DFT results

A Ge atom (bonded to 2 Si at 2.41 to 2.53 Å and 1 Ge at 2.45 Å; 2.1 Å from the defect's centre; 6.3 Å into the Si0.5Ge0.5 from the interface) at a Ge vacancy (charge 0; 7.8 Å into the Si0.5Ge0.5 from the interface) in a stack of coherent epitaxial Si0.5Ge0.5 film on Si(001) was studied in HSE (remark: one small model of the interface), where its intrinsic-atomic-orbital (IAO) charge of Ge (ground state) equals -0.06 e.